Calculated properties

fergusonite NbO4Sm, at 600 kelvin
functional: r²SCAN
frequency below which phonons contribute 50% of κL: 73 cm⁻¹
frequency below which phonons contribute 90% of κL: 390 cm⁻¹

Cu2FeS4Si (I-42m), at 300 kelvin
functional: r²SCAN
frequency below which phonons contribute 50% of κL: 42 cm⁻¹
frequency below which phonons contribute 90% of κL: 78 cm⁻¹

AlLi5O4 (Pmmn), at 300 kelvin
functional: r²SCAN
frequency below which phonons contribute 50% of κL: 106 cm⁻¹
frequency below which phonons contribute 90% of κL: 240 cm⁻¹

Ba2S3Zn (Pnma), at 600 kelvin
functional: r²SCAN+rVV10
frequency below which phonons contribute 50% of κL: 37 cm⁻¹
frequency below which phonons contribute 90% of κL: 91 cm⁻¹

BaCaSe4Sr2 (P2/m), at 600 kelvin
functional: r²SCAN+rVV10
frequency below which phonons contribute 50% of κL: 48 cm⁻¹
frequency below which phonons contribute 90% of κL: 95 cm⁻¹

Fe3O13P3Sr (P21/m), at 300 kelvin
functional: r²SCAN+U
frequency below which phonons contribute 50% of κL: 57 cm⁻¹
frequency below which phonons contribute 90% of κL: 186 cm⁻¹

Ca2OsH6 (Fm-3m), at 300 K
functional: r²SCAN
frequency below which phonons contribute 50% of κL: 84 cm⁻¹
frequency below which phonons contribute 90% of κL: 180 cm⁻¹

AlAsGaP (R3m), at 300 kelvin
functional: r²SCAN
frequency below which phonons contribute 50% of κL: 67 cm⁻¹
frequency below which phonons contribute 90% of κL: 126 cm⁻¹

Al3Ge3INa4O12 (P-43n), at 600 kelvin
functional: r²SCAN
frequency below which phonons contribute 50% of κL: 36 cm⁻¹
frequency below which phonons contribute 90% of κL: 137 cm⁻¹

KMnSb (P4/nmm), at 300 kelvin
functional: r²SCAN+rVV10
frequency below which phonons contribute 50% of κL: 41 cm⁻¹
frequency below which phonons contribute 90% of κL: 109 cm⁻¹

AlLu3O6 (R-3), at 300 kelvin
functional: r²SCAN
frequency below which phonons contribute 50% of κL: 56 cm⁻¹
frequency below which phonons contribute 90% of κL: 113 cm⁻¹

CrNbO4 (C2/m), at 300 kelvin
functional: r²SCAN+U
frequency below which phonons contribute 50% of κL: 79 cm⁻¹
frequency below which phonons contribute 90% of κL: 252 cm⁻¹

Sr3YRhO6 (R-3c), at 300 K
functional: r²SCAN
frequency below which phonons contribute 50% of κL: 78 cm⁻¹
frequency below which phonons contribute 90% of κL: 201 cm⁻¹

RbGeIO6 (P312), at 300 K
functional: r²SCAN
frequency below which phonons contribute 50% of κL: 89 cm⁻¹
frequency below which phonons contribute 90% of κL: 277 cm⁻¹

CoFe4MgO8 (R3m), at 300 kelvin
functional: r²SCAN+U
frequency below which phonons contribute 50% of κL: 72 cm⁻¹
frequency below which phonons contribute 90% of κL: 153 cm⁻¹

BaCa2OSb2Sr (I4mm), at 300 kelvin
functional: r²SCAN+rVV10
frequency below which phonons contribute 50% of κL: 48 cm⁻¹
frequency below which phonons contribute 90% of κL: 155 cm⁻¹